V2CGe MAX phase; hybrid DFT (HSE06) (remark: doubtful: it includes the strain energy of another functional's geometry); enthalpy of formation: -0.60 eV atom⁻¹
rhombohedral RbTlSe (R3m); AM05 (remark: doubtful: it includes the strain energy of another functional's geometry); enthalpy of formation: -0.69 eV atom⁻¹
tetragonal LaScRu (P4/nmm); MS-B86bl; enthalpy of formation: -0.30 eV atom⁻¹
trigonal Sc2Zr3N4 (P-3m1); PET-OMAD-S (machine-learned potential); enthalpy of formation: -1.84 eV atom⁻¹
orthorhombic Ga5Al3Sb4As4 (Amm2); DFT (r2SCAN); enthalpy of formation: -0.35 eV atom⁻¹
monoclinic Ta2Ru2RhCo3 (C2/m); DFT (PBEsol); enthalpy of formation: -0.25 eV atom⁻¹
orthorhombic GeTi3C3Sn (Amm2); PET-MAD-S 1.6 (machine-learned potential); enthalpy of formation: 0.16 eV atom⁻¹
orthorhombic CaCdCu4O6 (Pmm2); hybrid DFT (HSE06); enthalpy of formation: -0.94 eV atom⁻¹
trigonal Hf4ZrS5Se5 (P3m1); r2SCAN+D3(BJ); enthalpy of formation: -1.72 eV atom⁻¹
triclinic VCr3Se5S (P1); DFT (PBEsol); enthalpy of formation: -0.58 eV atom⁻¹
cubic MgCuP (F-43m); MACE-MPA-0+D3(BJ) (machine-learned potential); enthalpy of formation: -0.37 eV atom⁻¹
orthorhombic SrAg2SiTe4 (I222); hybrid DFT (HSE06); enthalpy of formation: -0.59 eV atom⁻¹